[HISS+SOC] orthorhombic CuGe2As3 [Imm2], (010) slab, film thickness 5.9 Å: E_vac − EF = 5.25 eV